- WSi2C3 (Imm2), (100) slab, 7.6 Å film: HSE DOS within ~0.2 eV of E_F 0.198 states/eV per atom
- Fe2CoNi3 (P-3m1): r2SCAN-L DOS within ~0.2 eV of E_F 0.916 states/eV per atom, spin polarisation in the vicinity of the Fermi level -67.89 %, largest local magnetic moment (spin contribution) 2.563 μB
- Ti6CSb2 (Fm-3m): r2SCAN+D3(BJ)+SOC DOS within ~0.2 eV of E_F 0.938 states/eV per atom
- Cu3Al5 (C2/m), (100) surface, 9.2 Å film: GGA-PBEsol (remark: doubtful) DOS within ~0.2 eV of E_F 0.275 states/eV per atom
- BaRhAg2In4 (R-3m), (11-20) slab, 6.9 Å film: GGA-PBEsol DOS within ~0.2 eV of E_F 0.551 states/eV per atom
- GdScGe (I4/mmm), (100) surface, 6.3 Å film: GGA-PBEsol DOS within ~0.2 eV of E_F 1.494 states/eV per atom, spin polarisation in the vicinity of the Fermi level 0.73 %, largest local magnetic moment (spin contribution) 7.249 μB
- SrMg2Ag4, thin (100)-oriented layer, about 11 Å thick (on the ordered crystal's own axes): GGA-PBEsol (remark: doubtful) DOS within ~0.2 eV of E_F 0.446 states/eV per atom
- Nb5Ru6Pd (Immm), (001) surface, 19.1 Å film: r2SCAN+SOC DOS within ~0.2 eV of E_F 0.648 states/eV per atom
- Sc2PBi (R3m): HSE DOS within ~0.2 eV of E_F 0.568 states/eV per atom, average Fermi velocity 4.419 10⁵ m/s
- Ni2Si, thin (100)-oriented layer, about 8 Å thick, with Pd for the outermost Ni: DFT-LDA DOS within ~0.2 eV of E_F 0.363 states/eV per atom
- Ta4Rh5In (P4/mmm), (101) slab, 8.5 Å film: MS0 DOS within ~0.2 eV of E_F 0.827 states/eV per atom
- Y2CuAs2, thin (11-20)-oriented layer, about 8 Å thick (on the ordered crystal's own axes), with Ag for the outermost Cu: N12 DOS within ~0.2 eV of E_F 0.494 states/eV per atom
- Nb3B4 (Immm), (100) slab, 6.3 Å film: GGA-PBEsol DOS within ~0.2 eV of E_F 0.406 states/eV per atom
- PdAg4Sn (C2/m): HSE12s DOS within ~0.2 eV of E_F 0.255 states/eV per atom
- ScHf2Zr4 (R-3m): GGA-PBEsol DOS within ~0.2 eV of E_F 1.097 states/eV per atom, Hill shear modulus 39.20 GPa, E_VRH 103.2 GPa, C11 153.0 GPa, C12 61.55 GPa, C13 64.28 GPa
- ScPdGa (Pnma), (001) slab, 3.7 Å film: DFT-LDA DOS within ~0.2 eV of E_F 1.264 states/eV per atom
- Ti2Ga3 (P4/m), (110) slab, 8.8 Å film: GGA-PBEsol DOS within ~0.2 eV of E_F 0.904 states/eV per atom
- Ti2MoNi (P4/mmm): DFT-LDA DOS within ~0.2 eV of E_F 0.945 states/eV per atom
- Ti2InGa (P4/mmm), (110) slab, 6.1 Å film: r2SCAN+D3(BJ) DOS within ~0.2 eV of E_F 1.143 states/eV per atom
- Hf2ZrNbN4 (I-4m2), (100) slab, 9.0 Å film: HSEsol DOS within ~0.2 eV of E_F 0.238 states/eV per atom
- Hf2CuGe (P2_1/m), (100) slab, 9.9 Å film: HSE DOS within ~0.2 eV of E_F 0.373 states/eV per atom
- PdHg (P213), (110) surface, 11.0 Å film: GGA-PBEsol DOS within ~0.2 eV of E_F 0.371 states/eV per atom
- SrZn2Sn2 (P2_1/m): HSE DOS within ~0.2 eV of E_F 0.161 states/eV per atom
- Ni4Au2Si7 (C2/m), (001) surface, 7.5 Å film: HSE DOS within ~0.2 eV of E_F 0.362 states/eV per atom
- Ba5Zn4Ga (P4/mmm), (110) slab, 5.6 Å film: HSE12s (remark: doubtful) DOS within ~0.2 eV of E_F 0.822 states/eV per atom
- NbRh (P2_1/m), (010) slab, 11.4 Å film: optPBE-vdW DOS within ~0.2 eV of E_F 1.018 states/eV per atom
- GeBiGaTe4 (R3m), 2D form, 1 layer: DFT-LDA DOS within ~0.2 eV of E_F 0.209 states/eV per atom
- ZrRuIn (Cmcm), (110) slab, 8.1 Å film: r²SCAN DOS within ~0.2 eV of E_F 0.598 states/eV per atom
- orthorhombic Pt3Si, (001) slab, 8.3 Å film: HSE DOS within ~0.2 eV of E_F 0.403 states/eV per atom
- WPt2Ni (I4/mmm), (100) slab, 7.6 Å film: MGGAC DOS within ~0.2 eV of E_F 0.623 states/eV per atom
- BaSrZn2SiSn (P3m1): r2SCAN+SOC DOS within ~0.2 eV of E_F 0.232 states/eV per atom
- Ir5Pt (Cmmm), (010) slab, 11.6 Å film: GGA-PBEsol (remark: doubtful) DOS within ~0.2 eV of E_F 1.232 states/eV per atom